Q: What does transition-state theory on r2SCAN+rVV10 give for the reaction NH3(g) → NH2* + H* (dissociative adsorption) at facing atoms of two dimer rows (bare Si and bare Si) on clean Si(001)-2×1 (2.36 nm² cell) (remark: this method missed its lab check on barriers; the path was followed in a higher electronic state)?
A: The log10 of the pseudo-first-order rate constant (s⁻¹) for reaction of a free site with the gas at 1 Torr and 600 °C is 4.8, the log10 of the pseudo-first-order rate constant (s⁻¹) for reaction of a free site with the gas at 1 Torr and 800 °C is 4.4, the log10 of the pseudo-first-order rate constant (s⁻¹) for reaction of a free site with the gas at 1 Torr and 1000 °C is 4.1, the base-10 log of the elementary-step rate constant, in s⁻¹, from the adsorbed initial state at 400 °C is 4.5, the base-10 log of the elementary-step rate constant, in s⁻¹, from the adsorbed initial state at 600 °C is 6.4 and the base-10 log of the elementary-step rate constant, in s⁻¹, from the adsorbed initial state at 800 °C is 7.5.